DFT results

| Formula | Space group | Method | Result |
|---|---|---|---|
| Na3S6Sn2U | C2/m, #12 | r2SCAN | maximum spin moment within an atomic sphere 1.25 μB |
| NpO6RhY | P-31c, #163 | r²SCAN+U | maximum spin moment within an atomic sphere 1.12 μB |
| MnRu5Sc6 | Immm, #71 | r2SCAN | maximum spin moment within an atomic sphere 3.89 μB |
| MnRh7 | Fm-3m, #225 | r2SCAN | maximum spin moment within an atomic sphere 3.84 μB |
| AtGdO | P4/nmm, #129 | r²SCAN+rVV10 | maximum spin moment within an atomic sphere 6.86 μB |
| Co8Ta5 | R-3m, #166 | r2SCAN | maximum spin moment within an atomic sphere 1.78 μB |
| MnRh3Zn2 | Cmmm, #65 | r2SCAN | maximum spin moment within an atomic sphere 3.69 μB |
| Gd2(C2O4)(HPO3)2·4H2O | P-1, #2 | r2SCAN | maximum spin moment within an atomic sphere 6.88 μB |
| Te4Tl3U | P2/c, #13 | r²SCAN+rVV10 | maximum spin moment within an atomic sphere 1.86 μB |
| Fe4Ge4Sc3 | Immm, #71 | r2SCAN | maximum spin moment within an atomic sphere 2.55 μB; altermagnetic stabilisation energy, min E_other − min E_AM -128 meV per magnetic atom |
| CuF6Ir | C2/c, #15 | r²SCAN+U | maximum spin moment within an atomic sphere 0.78 μB; altermagnetic stabilisation energy, min E_other − min E_AM -5.0 meV per magnetic atom |
| CoH2Na2O6P2 | P212121, #19 | r²SCAN+U | maximum spin moment within an atomic sphere 2.64 μB; avg. spin splitting (VBM − 1 eV to VBM) 0.002 eV; avg. spin splitting (CBM to CBM + 1 eV) 0.00 eV; altermagnetic stabilisation energy, min E_other − min E_AM 0.1 meV per magnetic atom |
| La3Mn4Sn4 | Immm, #71 | r2SCAN | maximum spin moment within an atomic sphere 4.05 μB; altermagnetic stabilisation energy, min E_other − min E_AM -115 meV per magnetic atom |
| Co2Se3 | P-31c, #163 | r2SCAN | maximum spin moment within an atomic sphere 2.00 μB |
| KBa3US6 | R-3c | r²SCAN+rVV10 | maximum spin moment within an atomic sphere 1.19 μB; avg. spin splitting (VBM − 1 eV to VBM) 0.010 eV; avg. spin splitting (CBM to CBM + 1 eV) 0.009 eV; altermagnetic stabilisation energy, min E_other − min E_AM -0.2 meV per magnetic atom |
| Ba2MnPd3As4 | P-4m2 | r2SCAN | maximum spin moment within an atomic sphere 4.08 μB |